First-principles data

crystal	symmetry	system	theory	remark	result
monoclinic Ge₂SeSnTe₂	Cm	+0.75% [010] uniaxial strain	LDA	-	strain energy per atom 0.330 meV/atom; stress along the uniaxial loading direction (positive for tension) 0.531 GPa
tetragonal CaO₃Ti	-	-4.5% (001) biaxial strain, out-of-plane dimension fixed	PET-OMat-S (machine-learned potential)	-	strain energy per atom 60.38 meV/atom; ⟨σ_∥⟩ (tension positive) -20.88 GPa
monoclinic C₅FeO₅	C2/c	biaxially strained by +2.4% in the (100) plane	r²SCAN+rVV10	-	strain energy per atom 1.107 meV/atom; ⟨σ_∥⟩ (tension positive) 0.446 GPa
tetragonal Ag₄Mg₅Tl	P4/mmm	+4.5% (001) biaxial strain, out-of-plane dimension fixed	r2SCAN	doubtful	strain energy per atom 29.78 meV/atom
monoclinic NbO₅V	Cc	+2% [010] uniaxial strain	PET-OMAD-S (machine-learned potential)	-	strain energy per atom 1.937 meV/atom; stress along the uniaxial loading direction (positive for tension) 2.738 GPa
cubic BN	-	+2.4% shear deformation between [110] and [001]	GFN1-xTB (tight binding)	-	strain energy per atom 4.583 meV/atom; τ 10.40 GPa
tetragonal As₂Ga₃N	I4̄m2	+1.6% (001) biaxial strain, out-of-plane dimension fixed	PET-OMat-S+D3(BJ) (machine-learned potential)	-	strain energy per atom 5.913 meV/atom; ⟨σ_∥⟩ (tension positive) 3.061 GPa
orthorhombic ordered LaPtSi₀.₅Ge₁.₅	Amm2	-3% [001] uniaxial strain	r2SCAN	doubtful	strain energy per atom 7.825 meV/atom
Ta4VW	C2/m	+1.5% shear strain between [010] and [001]	PET-OMAD-S (machine-learned potential)	-	strain energy per atom 0.364 meV/atom; τ 0.460 GPa
Ca3MgMo4O16	C2	+4.5% shear strain between [001] and [010]	PET-MAD-S 1.6 (machine-learned potential)	-	strain energy per atom -1.331 meV/atom; τ -0.271 GPa
Mg2Cd5Te7	R3m	+2.25% biaxial strain in the (0001) plane	PET-MAD-S 1.6 (machine-learned potential)	-	strain energy per atom 6.608 meV/atom; ⟨σ_∥⟩ (tension positive) 1.387 GPa
triclinic C₄H₅NO₄S	P1̄	+4.5% (001) biaxial strain, out-of-plane dimension fixed	r²SCAN+rVV10	-	strain energy per atom 3.173 meV/atom; ⟨σ_∥⟩ (tension positive) 0.969 GPa
monoclinic B₈NbV₇	C2	+3% (001) biaxial strain, out-of-plane dimension fixed	PET-MAD-S 1.6 (machine-learned potential)	-	strain energy per atom 31.58 meV/atom; ⟨σ_∥⟩ (tension positive) 16.90 GPa
tetragonal ordered Si₀.₁₂₅Ge₀.₈₇₅	P4̄m2	+1.5% [001] uniaxial strain	PBEsol	-	strain energy per atom 1.512 meV/atom; stress along the uniaxial loading direction (positive for tension) 1.458 GPa
ilmenite-type ZnSiO3	R-3	-1% biaxial strain in the (10-10) plane	r2SCAN	-	strain energy per atom 2.386 meV/atom; ⟨σ_∥⟩ (tension positive) -4.166 GPa
WZ AlAs	-	-1% [0001] uniaxial strain	GFN1-xTB (tight binding)	-	strain energy per atom 0.800 meV/atom; stress along the uniaxial loading direction (positive for tension) -1.184 GPa
rhombohedral Bi₈Te₃	R3̄m	-1.5% (0001) biaxial strain, out-of-plane dimension fixed	mBEEF	-	strain energy per atom 5.015 meV/atom; ⟨σ_∥⟩ (tension positive) -1.553 GPa
orthorhombic As₂BiLi₁₂P	Imm2	ε = -3.6% along [010], all other strain components zero	PBEsol	-	strain energy per atom 6.681 meV/atom; stress along the uniaxial loading direction (positive for tension) -3.680 GPa
D022 Pt₃V	I4/mmm	biaxially strained by -0.75% in the (100) plane	MEAM (force field)	-	strain energy per atom 1.827 meV/atom; ⟨σ_∥⟩ (tension positive) -2.732 GPa
In2Ga3P5	Cm	+2.4% uniaxial strain along [010]	SevenNet-0+D3(BJ) (machine-learned potential)	-	strain energy per atom 2.954 meV/atom; stress along the uniaxial loading direction (positive for tension) 1.798 GPa
Cu3Ag3In2	R-3m	-1.5% biaxial strain in the (10-10) plane	r2SCAN	doubtful	strain energy per atom 2.748 meV/atom
tetragonal Cs₂F₅In	P4/mmm	biaxially strained by +0.75% in the (001) plane	r2SCAN	-	strain energy per atom -0.091 meV/atom; ⟨σ_∥⟩ (tension positive) 0.253 GPa
orthorhombic Co₃Mn₃Ni₂	Immm	biaxially strained by +3% in the (100) plane	PET-OMat-S (machine-learned potential)	-	strain energy per atom 9.385 meV/atom; ⟨σ_∥⟩ (tension positive) 4.548 GPa
tetragonal Pb₄S₃Se₂Sn	I4/mmm	-1% [110] uniaxial strain	N12	-	strain energy per atom 1.233 meV/atom; stress along the uniaxial loading direction (positive for tension) -1.325 GPa
monoclinic Al₂As₃Na₂	P2₁/c	biaxially strained by +2.4% in the (010) plane	PET-MAD-S 1.6 (machine-learned potential)	-	strain energy per atom 5.993 meV/atom; ⟨σ_∥⟩ (tension positive) 1.688 GPa
413 MAX phase AlN₃Ti₄	-	biaxially strained by +2% in the (101̄0) plane	GFN1-xTB (tight binding)	-	strain energy per atom 7.834 meV/atom; ⟨σ_∥⟩ (tension positive) 5.929 GPa
AuCu	Pm-3m	+2.4% biaxial strain in the (001) plane	SG4	doubtful: the k-mesh, or the interpolation on it, may be too coarse	strain energy per atom -0.973 meV/atom
tetragonal Cs₂HI	P4/mbm	biaxially strained by +1% in the (001) plane	r2SCAN	-	strain energy per atom 0.486 meV/atom; ⟨σ_∥⟩ (tension positive) 0.217 GPa
triclinic C₆H₄F₈N₂O₆	P1̄	biaxially strained by -0.8% in the (100) plane	r²SCAN+rVV10	-	strain energy per atom 0.201 meV/atom; ⟨σ_∥⟩ (tension positive) -0.328 GPa
GeSi2	P-3m1	+1.2% biaxial strain in the (0001) plane	Tersoff (force field)	-	strain energy per atom 3.767 meV/atom; ⟨σ_∥⟩ (tension positive) 2.373 GPa
hexagonal HgO	-	biaxially strained by -0.75% in the (101̄0) plane	r²SCAN+D3(BJ)	-	strain energy per atom 0.572 meV/atom; ⟨σ_∥⟩ (tension positive) -0.546 GPa
Mg3BN3	P4/mmm	+1.5% biaxial strain in the (100) plane	PBEsol	-	strain energy per atom 4.471 meV/atom; ⟨σ_∥⟩ (tension positive) 4.546 GPa